r2SCAN predicts that an O atom (bonded to 1 In, 1 Ga and 1 Zn; 3.41 Å from the defect) at interstitial H (charge -1; as a hydroxyl; nearest metals Zn at 2.3 Å, Zn at 2.5 Å, Zn at 2.6 Å, In at 2.7 Å and Ga at 3.3 Å) in amorphous InGaZnO4 (remark: not checked against measurements; a learned potential made the glass; it may ionize in a larger cell; metals trap two of the electrons, and in HSE06 such forms are almost never as stable as charge +1; without the cell's charged background, about 0.2 eV higher per unit of positive charge; with the core hole its sign may differ) has an O 1s binding energy shift in the initial-state approximation, relative to the O mean in the pristine film of -0.54 eV and an initial-state contribution to the O 1s binding energy shift, referenced to the same atom with no defect present of 0.12 eV.